Computed values

| formula | symmetry | system | method | remark | result |
|---|---|---|---|---|---|
| hydrogen loss from adsorbed CH3OH (CH3OH* → CH3O* + H*) on the Ru(0001) slab carrying 1.9 preadsorbed C5H4Me groups per nm² | - | 1.59 nm² cell | harmonic transition-state theory on rev-vdW-DF2 | this method missed its lab check on clean surfaces' barriers | log₁₀ of the forward rate constant kf (s⁻¹) at 200 °C 8.4; log₁₀ of the forward rate constant kf (s⁻¹) at 300 °C 9.1; log₁₀ of the forward rate constant kf (s⁻¹) at 400 °C 9.7; log10 of the reverse rate coefficient in s⁻¹ per surface site at 300 °C, for unit coverages of the reacting species 1.6 |
| α-aluminum oxide | R-3c | complex of Hf on the Al site and Zr on the Al site, charge +1, spin 1/2, about C3 symmetry, nucleus: O with 3 Al at 1.85 to 2.01 Å and 1 Hf at 2.00 Å, 4.04 Å from the atom with the most spin, mean of 3 alike | DFT-HSE06 | - | ¹⁷O HFC principal value Aii (lowest in magnitude) 0.52 MHz; ¹⁷O A-tensor eigenvalue of intermediate magnitude 0.71 MHz; ¹⁷O principal hyperfine coupling constant (largest in magnitude) -4.13 MHz; A_iso^core(¹⁷O) 0.77 MHz |